{"formula": "GeS2 glass", "case": "reaction Ge-S + HCl → Ge-Cl + H-S of one molecule with one Ge-S bond, for one 2.14 Å Ge–S bond selected for low product energy, attacked Ge coordinated by 3 S, leaving S by 2 Ge, Ge–S–Ge angle 104°", "xc": "rev-vdW-DF2 on r²SCAN+rVV10 geometries", "remark": "the same calculation in r2SCAN+rVV10 missed its lab check on reaction energies; a learned potential made the glass; the molecule splits at another bond first; the attacked bond doesn't fully break", "ΔE_rxn (vs. free molecule + empty glass, negative = favourable) [eV]": -0.75}
{"formula": "the reaction Ir(cod)(Cp)* → Ir(cyclo[CH2CH2CHCHCH2CHCHCH])(Cp)* + H* on Ir(100)", "case": "cod: 1,5-cyclooctadiene", "xc": "optB88-vdW//rev-vdW-DF2", "remark": "this method puts whole depositions too far uphill; an adsorbate's ring lies on the surface, and has nearly left its metal", "surface reaction energy ΔE, each adsorbate in its own cell [eV]": -3.14}
{"formula": "aqueous conversion of [Hf(C6H4NO2)(OH)(H2O)5]²⁺ (dodecahedral, singlet, ligand bound by 1 carboxyl O and 1 ring N) to [Hf(C6H4NO2)(OH)(H2O)4]²⁺ (pentagonal bipyramidal, singlet, ligand bound by 1 carboxyl O and 1 ring N)", "case": "balanced by liquid water; ligand, in any protonation state: picolinate", "xc": "PBE0-D3(BJ)/SMD//B3LYP-D4 with no outer waters", "remark": "not checked against measurements", "change in standard Gibbs free energy at 25 °C [kJ mol⁻¹]": -8.4}
{"formula": "GaAs", "case": "tantalum interstitial, M_tot = 3 μ_B at q = +2, M_tot = 2 μ_B at q = +1", "xc": "DD-r²SCAN", "remark": "such barriers missed their lab check, and real ones can be far lower", "nonradiative electron capture barrier in the Marcus approximation, charge state +2 before capture [eV]": 0.11, "classical hole trapping barrier from configuration-coordinate potential energy curves, defect charge +1 before capture [eV]": 0.80, "Eb (Marcus), hole capture, q = +1 [eV]": 0.63}
{"formula": "amorphous Ga-Zn oxide (Ga:Zn = 5:1)", "case": "Ga atom (bonded to 4 O; 3.46 Å from the defect) at an O vacancy (charge +2; the missing O was bonded to 2 Ga and 1 Zn; nearest metals Ga at 2.1 Å, Ga at 2.5 Å, Zn at 2.6 Å, Ga at 2.9 Å and Ga at 3.3 Å)", "xc": "r²SCAN", "remark": "such values missed their lab check; a learned potential made the glass; includes a lasting rearrangement of the glass", "⁷¹Ga QCC (C_Q) [MHz]": -7.6, "EFG asymmetry parameter η": 0.20}
{"formula": "formation of Rh(CO)4 and OH from RhH(CO)4 and a free O atom via gas-phase abstraction", "xc": "ωB97X-D3(BJ)", "r(Rh–H) of the reacting bond in the first reactant [Å]": 1.58, "MBO of the reacting Rh–H bond in reactant 1": 0.78, "Hirshfeld atomic charge on rhodium in reactant 1 [e]": 0.16}
{"formula": "4H-SiC", "sg": "P63mc", "case": "Mg on Si's site next to Ti on Si's site, in its lowest form at each charge", "xc": "r²SCAN", "remark": "not checked against measurements", "relaxation volume (charge state -2, electron reservoir at the VBM) [Å3]": 13.3, "relaxation volume ΔV_rel of the -2 charge state, Fermi energy at the conduction band edge [Å3]": 12.5, "formation energy shift per percent of tensile biaxial (001) strain, q = -2, at EF = EV [meV/%]": -295, "strain derivative of the defect formation energy for uniaxial stress along [100] (tensile strain positive), charge state -2, EF at the VBM, minimum over defect orientations [meV/%]": -135, "formation energy change per unit tensile strain under [100] uniaxial stress, highest value over orientations, q = -2, EF at the valence band maximum [meV/%]": -86}
{"formula": "N on O's site near the interface of SiO2 on Si(001)", "case": "5.5 Å into the amorphous SiO2 from interface 2, at a site bonded to 2 Si", "xc": "r²SCAN", "remark": "one site in one model; shallow levels aren't counted", "stable defect charge state q from VBM to CBM of Si [e]": -1}
{"formula": "an α-In2Se3-type monolayer of AlInS3 (S-Al-S-In-S from the bottom)", "case": "the polar form is the one with its fourfold metal below, in a form with the polarity reversed, on its own relaxed lattice", "xc": "GGA-PBEsol", "remark": "not checked against measurements", "energy relative to the polar form [meV per 5-atom cell]": 84.81}
{"formula": "amorphous Al2O3 on amorphous InGaZn4O7", "case": "Ga atom (bonded to 4 O at 1.83 to 1.90 Å; 3.0 Å from the defect's centre; 3.5 Å into the amorphous InGaZn4O7 from the interface) at an O vacancy (charge +2; 1.0 Å into the amorphous InGaZn4O7 from the interface) in a stack", "xc": "r²SCAN ΔSCF on HSE06 geometries", "remark": "atoms' shifts narrowly missed their lab check; one small model of the interface; includes a wider rearrangement of the stack", "Ga 2p core-level shift (CLS) referenced to the same atom in the defect-free cell [eV]": -0.01}
{"formula": "monoclinic HfO2", "sg": "P2_1/c", "case": "silicon on the hafnium site next to titanium on the hafnium site, charge +1, spin 1/2, about C1 symmetry, nucleus: Hf with 7 O at 2.05 to 2.23 Å, 3.71 Å from the atom with the most spin", "xc": "PBEsol on HSE06 geometries", "remark": "a lower, rearranged state exists", "spin density integrated over the atom's Voronoi cell [electrons]": -0.003}
{"formula": "the aqueous cleavage of the Sn-O bond of Sn(OH)3-OGa(OH)2(H2O) (a cluster model of an oxide of In, Ga, Zn or Sn, such as IGZO or ITO) by HCl", "case": "3 further explicit waters, etchant at 1 mol/L, its parts already together, a path on which the metal first binds the new group", "xc": "ωB97M-V/C-PCM//B3LYP-D4", "remark": "this method missed its lab check; includes the metal's uptake of water; the metal may hold too few waters; forms with a further bridge, which can be much lower, were left out", "ΔG of TS1 for Sn-Cl bond formation at 25 °C with respect to the separate reactants [kJ mol⁻¹]": -71.2, "Gibbs energy with respect to the infinitely separated reactants of the intermediate with the bond intact and a new group other than water coordinated to the metal at 25 °C [kJ mol⁻¹]": -134.3, "free energy of the second transition state (Sn–O bond breaking) relative to the isolated reactants at 25 °C [kJ mol⁻¹]": -79.5, "Gibbs free energy of the product complex relative to the separated reactants at 25 °C [kJ mol⁻¹]": -110.1}
{"formula": "reaction Mo((CH3)3CN)(N(CH3)2)2* → Mo((CH3)3CN)(N(CH3)2)* + N(CH3)2* on Si-terminated Mo5Si3(110)", "xc": "harmonic transition-state theory on RPBE//rev-vdW-DF2", "remark": "a ligand is bound by another atom than usual; the barrier may be too low, as DFT didn't follow the whole path", "log₁₀(k_−1/s⁻¹), reverse step, per site with θ = 1 for each reacting adsorbate, T = 300 °C": 4.1}
{"formula": "second transition state in the aqueous cleavage of the Si-C bond of Si(OH)3-CF3 (a cluster model of a low-k film, as made or after a plasma) by HF", "case": "3 further explicit waters, etchant at 1 mol/L, associative path; at this point: Si-C breaks and 3 H transfers", "xc": "B3LYP-D4/C-PCM", "Si–C distance to the leaving group [Å]": 2.929, "modulus of the imaginary frequency ωi [cm⁻¹]": 156}
{"formula": "H diffusion along the Σ3 (111)[1-10] symmetric tilt grain boundary in fcc Cu", "xc": "GGA-PBEsol", "remark": "the same calculation in r2SCAN missed its lab check", "diffusion activation energy along [1-10], including any defect formation [eV]": 0.40, "diffusion activation energy along [11-2], including any defect formation [eV]": 0.40, "activation energy in the easiest direction minus the bulk value [eV]": 0.00, "ΔQ + E_seg for the direction of lowest activation energy, with ΔQ = Qgb − Q_bulk [eV]": -0.01}
{"formula": "SiHCl3 on Ru/Si-terminated RuSi(110) (CsCl type) with 12.3 F/nm² precoverage", "case": "supercell area of 0.97 nm²", "xc": "rev-vdW-DF2", "remark": "the surface itself rearranges; the layer rearranges into a lower form than its reference; may include a further rebuilding of the surface", "d_max(Cl-Si) within the adsorbate [Å]": 2.08, "d(Si–H) in the adsorbate [Å]": 1.47}